Crystal & Symmetry & System & Theory & Result \\
\hline
ordered Mg$_{0.5}$Zn$_{0.5}$Se & No. 156 & $\mathrm{V_{Zn}}$ & r2SCAN+rVV10 with HSE06 band edges & E$_{ZPL}$ (electron capture, initial charge -1) 1.25 eV; lattice relaxation energy for electron capture by the -1 charge state 0.43 eV; mean phonon energy of the q → q − 1 electron-capture transition with q = -1 30 meV; lower bound on the electron–phonon coupling strength (Huang–Rhys S) for electron capture at defect charge -1 14.1; classical energy barrier to non-radiative electron capture by the defect in charge state -1 0.39 eV; photoluminescence peak energy for radiative recombination of a conduction-band electron with the defect in charge state -1 0.82 eV \\
Ru$_2$MgO$_6$ (100) surface & No. 136 & outermost layer 2 O, subsurface O, from the bulk band edges & HSE06 hybrid DFT & VBM depth below vacuum 7.30 eV \\